[r2SCAN meta-GGA] orthorhombic Ca2PtO4 (space group Imma): a-axis length = 6.401 Å, cell length b = 6.583 Å, c-axis length = 9.353 Å, mass density = 5.717 g/cm^3, mean distance to the closest neighbouring atom = 2.093 Å
[HSE06 hybrid DFT] Ir2MgAl (space group P4/mmm): calculated band gap = 0.0 eV
[DFT (PBEsol)] YScInN3 (space group Imm2): calculated minimum vertical band gap = 1.452 eV
[DFT (PBEsol)] tetragonal FrGaO2 (space group I-42d): V/N = 18 A^3/atom
[optB86b-vdW] LiSr2NTe (space group P4/mmm) (remark: doubtful: the gap is so narrow that the bands may be crossed or inverted): calculated band gap = 0.1 eV
[SCAN+rVV10] cubic Ti6PdSn (space group Pm-3): V/N = 17 A^3/atom
[EAM (force field)] orthorhombic Cu2Pt (space group Cmcm): V/N = 12 A^3/atom
[DFT (PBEsol)] orthorhombic CsAg2I3 (space group Immm): directionally averaged hole effective mass (harmonic mean) = 0.526 m₀, Hill-averaged shear modulus GH = 7.36 GPa, Hill-averaged Young's modulus = 19.87 GPa, Poisson's ratio (Hill) = 0.350, polycrystalline longitudinal elastic wave velocity vl = 2.403 km/s